We ran rev-vdW-DF2 on interstitial nitrogen just below the Al/Rh-terminated (110) surface of RhAl (weakest-bound N at 5.3 atoms/nm² (4/cell), most stable site at 2.15–4.3 Å depth, others still adsorbed) and found that its height of N above the clean surface's top atoms is -3.20 Å, its distance from N to the nearest Al is 1.82 Å, its distance from N to the nearest Rh is 2.14 Å, its distance from N to the nearest other N of the layer is 4.42 Å and its Bader charge of N is -1.59 e.
When the saddle-point configuration for an inward N hop at the Ru(10-10) surface (N adlayer at 10.1 atoms nm⁻², 7 per cell, its weakest-bound atom between the most stable site no deeper than 2.15 Å and the most stable site 2.15–4.3 Å deep, other adatoms left on the surface) is calculated with rev-vdW-DF2 (remark: the saddle leads to a state with another adatom moved), the height of N above the clean surface's top atoms is -2.27 Å, the distance from N to the nearest Ru is 1.83 Å, the distance from N to the nearest other N of the layer is 4.10 Å and the Bader charge of N is -0.93 e.
When interstitial N in the W(110) subsurface (weakest-bound N at 10.5 atoms/nm² (6/cell), most stable site at 2.15–4.3 Å depth, others still adsorbed) is calculated with rev-vdW-DF2, the height of N above the clean surface's top atoms is -3.20 Å, the distance from N to the nearest W is 1.96 Å, the distance from N to the nearest other N of the layer is 4.59 Å and the Bader charge of N is -1.54 e.